r²SCAN gives a Se_{N} center in β-silicon nitride in P63/m, #176 (N site in a shell of 3 Si, mean radius 1.74 Å, charge states -1 and -2 with net moments of 0 μB and 1 μB respectively, the -1 state being metastable) (remark: it has rearranged away from the named sites; one charge is never the lowest (negative U); such values missed their lab check) an energy released on relaxing charge state -1 from the equilibrium geometry of charge state -2 to its own of 1.01 eV, a Huang-Rhys parameter for charge state -1, from the relaxed geometry of charge state -2 of 39, an effective phonon energy ħΩ in charge state -1, along the -1/-2 configuration coordinate of 21 meV, an energy released on relaxing charge state -2 from the equilibrium geometry of charge state -1 to its own of 1.19 eV, a Huang-Rhys parameter for charge state -2, from the relaxed geometry of charge state -1 of 45 and an effective phonon energy ħΩ in charge state -2, along the -1/-2 configuration coordinate of 23 meV.
r²SCAN predicts that a vacancy of O in alpha-Al2O3 in R-3c (net spin 0 μB at charge +2 and 1 μB at charge +1) (remark: such values missed their lab check) has an energy released on relaxing charge state +2 from the equilibrium geometry of charge state +1 to its own of 1.52 eV, a Huang-Rhys parameter for charge state +2, from the relaxed geometry of charge state +1 of 24, an effective phonon energy ħΩ in charge state +2, along the +2/+1 configuration coordinate of 54 meV, an energy released on relaxing charge state +1 from the equilibrium geometry of charge state +2 to its own of 1.54 eV, a Huang-Rhys parameter for charge state +1, from the relaxed geometry of charge state +2 of 24 and an effective phonon energy ħΩ in charge state +1, along the +2/+1 configuration coordinate of 55 meV.
DD-r2SCAN gives the (Zn_{Si}–Ni_{i}) defect complex in Si (silicon) (spin-polarized, total moment 2 μB at charge state 0 and 1 μB at charge state -1) (remark: the spin is unsure; such values missed their lab check) an energy released on relaxing charge state 0 from the equilibrium geometry of charge state -1 to its own of 0.09 eV, a Huang-Rhys parameter for charge state 0, from the relaxed geometry of charge state -1 of 5.3, an effective phonon energy ħΩ in charge state 0, along the 0/-1 configuration coordinate of 17 meV, an energy released on relaxing charge state -1 from the equilibrium geometry of charge state 0 to its own of 0.09 eV, a Huang-Rhys parameter for charge state -1, from the relaxed geometry of charge state 0 of 5.1 and an effective phonon energy ħΩ in charge state -1, along the 0/-1 configuration coordinate of 17 meV.
DD-r2SCAN gives the (P_{C}–V_{Si}) defect complex in 4H-silicon carbide (h site of Si, k site of C, net magnetization 0 μB in the -1 charge state and 1 μB in the -2 charge state, -2 charge state in a metastable structure) (remark: the same atoms are lower as another defect; a lower electronic state was found; such values missed their lab check) an energy released on relaxing charge state -1 from the equilibrium geometry of charge state -2 to its own of 0.50 eV, a Huang-Rhys parameter for charge state -1, from the relaxed geometry of charge state -2 of 14, an effective phonon energy ħΩ in charge state -1, along the -1/-2 configuration coordinate of 30 meV, an energy released on relaxing charge state -2 from the equilibrium geometry of charge state -1 to its own of 0.57 eV, a Huang-Rhys parameter for charge state -2, from the relaxed geometry of charge state -1 of 15 and an effective phonon energy ħΩ in charge state -2, along the -1/-2 configuration coordinate of 34 meV.
DD-r2SCAN gives Te on O's site in monoclinic HfO2 in P21/c (on the O site with 3 Hf neighbours at a mean 2.08 Å, net spin 1 μB at charge +3 and 0 μB at charge +2, in a metastable form at charge +3) (remark: it has rearranged away from the named sites; one charge is never the lowest (negative U); such values missed their lab check) an energy released on relaxing charge state +3 from the equilibrium geometry of charge state +2 to its own of 0.99 eV, a Huang-Rhys parameter for charge state +3, from the relaxed geometry of charge state +2 of 25, an effective phonon energy ħΩ in charge state +3, along the +3/+2 configuration coordinate of 33 meV, an energy released on relaxing charge state +2 from the equilibrium geometry of charge state +3 to its own of 1.04 eV, a Huang-Rhys parameter for charge state +2, from the relaxed geometry of charge state +3 of 27 and an effective phonon energy ħΩ in charge state +2, along the +3/+2 configuration coordinate of 32 meV.
HISS predicts that Zn on Ga's site in wurtzite GaN in P63mc (net spin 1 μB at charge 0 and 0 μB at charge -1) (remark: from an extrapolated curve; such values missed their lab check) has an energy released on relaxing charge state 0 from the equilibrium geometry of charge state -1 to its own of 0.61 eV and a Huang-Rhys parameter for charge state 0, from the relaxed geometry of charge state -1 of 19.
HSE06 predicts that a Ru_{Zr} center in baddeleyite (zirconium oxide) (spin-polarized, total moment 2 μB at charge state +2 and 3 μB at charge state +1) (remark: the spin is unsure; a lower electronic state was found; from an extrapolated curve; such values missed their lab check) has an energy released on relaxing charge state +2 from the equilibrium geometry of charge state +1 to its own of 1.05 eV and a Huang-Rhys parameter for charge state +2, from the relaxed geometry of charge state +1 of 27.
HSE06 gives the (N_{O}–V_{O}) defect complex in InGaZnO4 (IGZO) in P2/m, #10 (cation-ordered structure, O site coordinated by 2 Ga + 2 Zn (mean distance 1.99 Å) and O site coordinated by 2 Ga + 2 Zn (mean distance 1.99 Å), total magnetic moment 1 μB for q = +2 and 0 μB for q = +1, metastable configuration at q = +2) (remark: the pair isn't bound at some charges; such values missed their lab check) an energy released on relaxing charge state +2 from the equilibrium geometry of charge state +1 to its own of 0.83 eV, a Huang-Rhys parameter for charge state +2, from the relaxed geometry of charge state +1 of 25, an effective phonon energy ħΩ in charge state +2, along the +2/+1 configuration coordinate of 27 meV, an energy released on relaxing charge state +1 from the equilibrium geometry of charge state +2 to its own of 1.01 eV, a Huang-Rhys parameter for charge state +1, from the relaxed geometry of charge state +2 of 27 and an effective phonon energy ħΩ in charge state +1, along the +2/+1 configuration coordinate of 32 meV.
r²SCAN gives interstitial Au in α-quartz SiO2 in P3221 (net spin 1 μB at charge 0 and 0 μB at charge -1, in a metastable form at charge -1) (remark: one charge is never the lowest (negative U); such values missed their lab check) an energy released on relaxing charge state 0 from the equilibrium geometry of charge state -1 to its own of 1.15 eV, a Huang-Rhys parameter for charge state 0, from the relaxed geometry of charge state -1 of 28, an effective phonon energy ħΩ in charge state 0, along the 0/-1 configuration coordinate of 32 meV, an energy released on relaxing charge state -1 from the equilibrium geometry of charge state 0 to its own of 1.27 eV, a Huang-Rhys parameter for charge state -1, from the relaxed geometry of charge state 0 of 29 and an effective phonon energy ħΩ in charge state -1, along the 0/-1 configuration coordinate of 35 meV.
HISS predicts that Nb on Si's site in zinc-blende SiGe in F-43m (an ordered alloy, net spin 1 μB at charge 0 and 2 μB at charge -1) (remark: such values missed their lab check) has an energy released on relaxing charge state 0 from the equilibrium geometry of charge state -1 to its own of 0.03 eV, a Huang-Rhys parameter for charge state 0, from the relaxed geometry of charge state -1 of 1.6, an effective phonon energy ħΩ in charge state 0, along the 0/-1 configuration coordinate of 21 meV, an energy released on relaxing charge state -1 from the equilibrium geometry of charge state 0 to its own of 0.03 eV, a Huang-Rhys parameter for charge state -1, from the relaxed geometry of charge state 0 of 1.6 and an effective phonon energy ħΩ in charge state -1, along the 0/-1 configuration coordinate of 21 meV.
HISS gives C on Ge's site next to interstitial H in diamond-cubic Ge in Fd-3m (net spin 1 μB at charge 0 and 0 μB at charge -1, in a metastable form at charge -1) (remark: such values missed their lab check) an energy released on relaxing charge state 0 from the equilibrium geometry of charge state -1 to its own of 0.29 eV, a Huang-Rhys parameter for charge state 0, from the relaxed geometry of charge state -1 of 21, an effective phonon energy ħΩ in charge state 0, along the 0/-1 configuration coordinate of 14 meV, an energy released on relaxing charge state -1 from the equilibrium geometry of charge state 0 to its own of 0.24 eV, a Huang-Rhys parameter for charge state -1, from the relaxed geometry of charge state 0 of 16 and an effective phonon energy ħΩ in charge state -1, along the 0/-1 configuration coordinate of 15 meV.
r²SCAN predicts that a Pt_{Ga} center in GaAs (gallium(III) arsenide) (spin-polarized, total moment 2 μB at charge state +1 and 3 μB at charge state 0) (remark: the spin is unsure; such values missed their lab check) has an energy released on relaxing charge state +1 from the equilibrium geometry of charge state 0 to its own of 0.07 eV, a Huang-Rhys parameter for charge state +1, from the relaxed geometry of charge state 0 of 4.5, an effective phonon energy ħΩ in charge state +1, along the +1/0 configuration coordinate of 12 meV, an energy released on relaxing charge state 0 from the equilibrium geometry of charge state +1 to its own of 0.08 eV, a Huang-Rhys parameter for charge state 0, from the relaxed geometry of charge state +1 of 4.8 and an effective phonon energy ħΩ in charge state 0, along the +1/0 configuration coordinate of 14 meV.